First-principles data

Q: What does r2SCAN+rVV10 on rescaled rev-vdW-DF2 geometries give for the Si-terminated C54-TiSi2(111) slab with one Ge-for-Si substitution in its top atomic layer (cell edges a₀ < b₀ < c₀) (remark: the same calculation in rev-vdW-DF2 missed its lab check on pure metals; the clean surface is partly reconstructed)?
A: The reaction energy ΔE for host + Ge(s) → Ge-substituted host + Si(s) is -0.23 eV and the E_seg (vs. equivalent site 4.4 Å deep, negative when this site is preferred) is -0.51 eV.

Q: What does rev-vdW-DF2 give for substitutional Cu at a top-layer Si site of the Si-terminated PtSi(011) surface (crystal axes b, a, c in order of increasing length) (remark: this method missed its lab check on pure metals)?
A: The reaction energy ΔE for host + Cu(s) → Cu-substituted host + Si(s) is 0.62 eV and the E_seg (vs. equivalent site 5.1 Å deep, negative when this site is preferred) is 0.08 eV.

Task: estimate the r2SCAN+rVV10 on rescaled rev-vdW-DF2 geometries result for a substitutional Al impurity at a lattice site 3.6 Å beneath the (100) surface of Cu (remark: the same calculation in rev-vdW-DF2 missed its lab check on pure metals).
Answer: reaction energy ΔE for host + Al(s) → Al-substituted host + Cu(s) -0.71 eV and E_seg (vs. equivalent site 5.4 Å deep, negative when this site is preferred) 0.01 eV

Q: What does BEEF-vdW on rescaled rev-vdW-DF2 geometries give for one phosphorus atom incorporated on the ruthenium sublattice of RuAl at 2.1 Å below the Al/Ru-terminated (110) face (remark: the same calculation in rev-vdW-DF2 missed its lab check on pure metals)?
A: The substitutional incorporation energy (P source: gaseous PH3 minus 3/2 H2, Ru sink: crystalline Ru) is 0.28 eV and the E_seg (vs. equivalent site 4.2 Å deep, negative when this site is preferred) is -0.65 eV.

Q: What does rev-vdW-DF2 give for a single Ge-for-Mo substitution 1.7 Å deep in the Si-terminated (10-11) slab of hexagonal MoSi2 (off-site relaxation of Ge) (remark: this method missed its lab check on pure metals)?
A: The reaction energy ΔE for host + Ge(s) → Ge-substituted host + Mo(s) is 1.74 eV and the E_seg (vs. equivalent site 4.6 Å deep, negative when this site is preferred) is -2.78 eV.

Task: estimate the RPBE on rescaled rev-vdW-DF2 geometries result for a single S_Ru defect on a site 3.9 Å under the stepped (10-15) surface of Ru (remark: the same calculation in rev-vdW-DF2 missed its lab check on pure metals).
Answer: formation energy of substitutional S on the Ru site relative to H2S(g) − H2(g) and Ru(s) 2.26 eV

Q: What does r2SCAN+rVV10 on rescaled rev-vdW-DF2 geometries give for a substitutional C impurity at a lattice site 1.9 Å beneath the (100) surface of Pd (off-site relaxation of C) (remark: the same calculation in rev-vdW-DF2 missed its lab check on pure metals; metastable, as a structure with a displaced host atom lies lower)?
A: The ΔE for host + CH4(g) → host with C in place of one Pd + 2 H2(g) + Pd(s) is 2.11 eV and the E_seg (vs. equivalent site 3.9 Å deep, negative when this site is preferred) is -0.42 eV.

Task: estimate the RPBE on rescaled rev-vdW-DF2 geometries result for a substitutional W impurity at a lattice site 1.8 Å beneath the (100) surface of Ir (remark: the same calculation in rev-vdW-DF2 missed its lab check on pure metals; the real surface reconstructs, unlike this one).
Answer: reaction energy ΔE for host + W(s) → W-substituted host + Ir(s) -1.43 eV and E_seg (vs. equivalent site 3.8 Å deep, negative when this site is preferred) -0.50 eV

Task: estimate the BEEF-vdW on rescaled rev-vdW-DF2 geometries result for a single Br_Rh defect on a site 4.5 Å under the stepped (211) surface of Rh (remark: the same calculation in rev-vdW-DF2 missed its lab check on pure metals).
Answer: formation energy of substitutional Br on the Rh site relative to HBr(g) − 1/2 H2(g) and Rh(s) 3.28 eV

Q: What does BEEF-vdW on rescaled rev-vdW-DF2 geometries give for the CoSi2(111) slab with one O atom substituted at the Co site 0.7 Å below its Si-terminated surface (off-site relaxation of O) (remark: the same calculation in rev-vdW-DF2 missed its lab check on pure metals; the thin clean slab is slightly more stable with its upper planes slid)?
A: The substitutional incorporation energy of O from H2O gas, with H2 released and the displaced Co placed in ferromagnetic solid Co is 1.22 eV and the E_seg (vs. equivalent site 3.8 Å deep, negative when this site is preferred) is -0.91 eV.

Q: What does rev-vdW-DF2 give for N in place of one Ni atom 1.7 Å below the Ni/Si-terminated NiSi(111) surface (axes b < a < c, N relaxes off the site) (remark: this method missed its lab check on pure metals)?
A: The reaction energy for substituting N for Ni, consuming NH3(g) and releasing 3/2 H2(g) and ferromagnetic Ni(s) is 1.26 eV and the E_seg (vs. equivalent site 4.0 Å deep, negative when this site is preferred) is -1.03 eV.

Q: What does RPBE on rescaled rev-vdW-DF2 geometries give for the Mo3Si(110) slab with one F atom substituted at the Mo site 4.1 Å below its Si-terminated surface (remark: the same calculation in rev-vdW-DF2 missed its lab check on pure metals)?
A: The formation energy of substitutional F on the Mo site relative to HF(g) − 1/2 H2(g) and Mo(s) is 3.73 eV.

Task: estimate the r2SCAN+rVV10 on rescaled rev-vdW-DF2 geometries result for substitutional P at a top-layer Si site of the Si-terminated NbSi2(10-12) surface (remark: the same calculation in rev-vdW-DF2 missed its lab check on pure metals).
Answer: substitutional incorporation energy (P source: gaseous PH3 minus 3/2 H2, Si sink: crystalline Si) -1.15 eV and E_seg (vs. equivalent site 4.1 Å deep, negative when this site is preferred) -0.76 eV

Q: What does BEEF-vdW on rescaled rev-vdW-DF2 geometries give for Ru in place of one N atom in the top plane of the TiN(100) surface (off-site relaxation of Ru) (remark: the same calculation in rev-vdW-DF2 missed its lab check on pure metals)?
A: The substitution energy (Ru taken from solid Ru, N returned to gaseous NH3 minus 3/2 H2) is 3.00 eV and the E_seg (vs. equivalent site 4.3 Å deep, negative when this site is preferred) is -4.15 eV.

Task: estimate the BEEF-vdW on rescaled rev-vdW-DF2 geometries result for the Al3Ti(110) slab with one O atom substituted at the Ti site 4.0 Å below its Al-terminated surface (off-site relaxation of O) (remark: the same calculation in rev-vdW-DF2 missed its lab check on pure metals).
Answer: formation energy of substitutional O on the Ti site relative to H2O(g) − H2(g) and Ti(s) 1.52 eV

Task: estimate the r2SCAN+rVV10 on rescaled rev-vdW-DF2 geometries result for Pt in place of one Mo atom 4.0 Å below the stepped Mo(321) surface (remark: the same calculation in rev-vdW-DF2 missed its lab check on pure metals).
Answer: reaction energy ΔE for host + Pt(s) → Pt-substituted host + Mo(s) 0.30 eV

Task: estimate the r2SCAN+rVV10 on rescaled rev-vdW-DF2 geometries result for rhodium replacing one aluminum atom in the outermost layer of the (110) surface of NiAl terminated by aluminum and nickel (remark: the same calculation in rev-vdW-DF2 missed its lab check on pure metals).
Answer: reaction energy ΔE for host + Rh(s) → Rh-substituted host + Al(s) 1.61 eV and E_seg (vs. equivalent site 4.2 Å deep, negative when this site is preferred) 0.29 eV

Task: estimate the r2SCAN+rVV10 on rescaled rev-vdW-DF2 geometries result for P in place of one N atom in the top plane of the N-terminated ε-TaN(10-11) surface (remark: the same calculation in rev-vdW-DF2 missed its lab check on pure metals).
Answer: substitution energy (P taken from gaseous PH3 minus 3/2 H2, N returned to gaseous NH3 minus 3/2 H2) -0.09 eV and E_seg (vs. equivalent site 4.8 Å deep, negative when this site is preferred) -3.36 eV

Task: estimate the rev-vdW-DF2 result for Ni in place of one Si atom in the top plane of the Co/Si-terminated CoSi(100) surface (remark: this method missed its lab check on pure metals; the clean slab may be magnetic; magnetic, but relaxed without spin).
Answer: Ni-for-Si replacement energy (reference states: ferromagnetic solid for Ni, elemental solid for Si) 1.74 eV

Task: estimate the RPBE on rescaled rev-vdW-DF2 geometries result for Sb in place of one Ir atom 3.5 Å below the Si-terminated IrSi(011) surface (axes b < a < c) (remark: the same calculation in rev-vdW-DF2 missed its lab check on pure metals; a whole plane shifted sideways, so it may depend on the slab's size; metastable, as a structure with a displaced host atom lies lower).
Answer: substitutional incorporation energy (Sb source: gaseous SbH3 minus 3/2 H2, Ir sink: crystalline Ir) 1.74 eV

Q: What does r2SCAN+rVV10 on rescaled rev-vdW-DF2 geometries give for Cl in place of one Al atom 2.7 Å below the Al-terminated γ-TiAl(110) surface (indices of the four-atom cell, Cl relaxes off the site) (remark: the same calculation in rev-vdW-DF2 missed its lab check on pure metals; the slab may have a lower magnetic state)?
A: The formation energy of substitutional Cl on the Al site relative to HCl(g) − 1/2 H2(g) and Al(s) is 2.62 eV and the E_seg (vs. equivalent site 5.5 Å deep, negative when this site is preferred) is -0.05 eV.

Q: What does BEEF-vdW on rescaled rev-vdW-DF2 geometries give for B in place of one Si atom 4.4 Å below the Si-terminated tetragonal WSi2(112) surface (remark: the same calculation in rev-vdW-DF2 missed its lab check on pure metals)?
A: The substitutional incorporation energy (B source: gaseous BH3 minus 3/2 H2, Si sink: crystalline Si) is 0.79 eV.

Task: estimate the BEEF-vdW on rescaled rev-vdW-DF2 geometries result for S in place of one Ru atom 2.2 Å below the Ru/Si-terminated CsCl-type RuSi(110) surface (remark: the same calculation in rev-vdW-DF2 missed its lab check on pure metals; metastable, as the impurity lies over 1 eV lower away from the site).
Answer: formation energy of substitutional S on the Ru site relative to H2S(g) − H2(g) and Ru(s) 4.08 eV and E_seg (vs. equivalent site 4.2 Å deep, negative when this site is preferred) -0.31 eV

Task: estimate the RPBE on rescaled rev-vdW-DF2 geometries result for a single Pt_Si defect 3.0 Å beneath the Si-terminated NiSi2(111) surface (remark: the same calculation in rev-vdW-DF2 missed its lab check on pure metals).
Answer: reaction energy ΔE for host + Pt(s) → Pt-substituted host + Si(s) -0.43 eV and E_seg (vs. equivalent site 4.6 Å deep, negative when this site is preferred) 0.22 eV